Calculated properties

PBE0-D3(BJ) gives gaseous BBr3(SMe2) a d_B-Br (central atom-ligand bond) of 1.989 Å, a d_B-S (central atom-ligand bond) of 1.964 Å, a partial charge on the central B from IAO population analysis of -0.17 e and a Bader charge of the central B atom of 1.51 e.